Q: What does r2SCAN meta-GGA give for an O atom (bonded to 2 In and 1 Zn; 3.60 Å from the defect) at an O vacancy holding one H (charge +1; as H on metal; the missing O was bonded to 1 In, 1 Ga and 2 Zn; nearest metals Zn at 1.7 Å, Zn at 1.9 Å, Ga at 2.2 Å, In at 2.5 Å and Zn at 3.1 Å) in low-density non-crystalline InGaZnO4 (mass density 4.75 g/cm³) (remark: not checked against measurements; a learned potential made the glass; without the cell's charged background, about 0.2 eV higher per unit of positive charge; with the core hole its sign may differ)?
A: The initial-state O 1s binding-energy shift (relative to its element's mean in the defect-free film) is -0.08 eV and the initial-state O 1s binding-energy shift (relative to the same atom without the defect) is 0.03 eV.